DFT results

crystal; case; method; remark; result
polar o-phase (Pca21) Hf₀.₅Zr₀.₅O₂ (001) film with 6 layers of metal ions and vacuum on both sides; polar axis c, Hf and Zr in alternate planes, 1×2 cell, with 2 × (OH⁻ added on the positive face and H⁺ added on the negative face), doped with 2 In for Hf and 1 O vacancy per 53 Å² cell, dopants in the outermost cation layer at the polarization's negative face; r2SCAN+rVV10; "not checked against measurements; includes a lasting rearrangement of the host"; solution energy (taking up bixbyite In2O3 and giving off monoclinic HfO2) -0.236 eV per In
diffusive transport of cobalt along the Cu(111)/TiN(111) coincidence interface (TiN terminated by N); matched at 4:3 surface cells, rotated by 30°, TiN strained by -2.4% and -2.4%; DFT-r2SCAN; "this method missed its lab check; an idealized interface"; "activation energy including any defect formation (along [-101]) 1.07 eV; activation energy including any defect formation (along [1-21]) 1.07 eV; activation energy in the easiest direction minus the bulk's -0.92 eV; activation energy in the easiest direction minus the bulk's, plus the segregation energy -1.20 eV"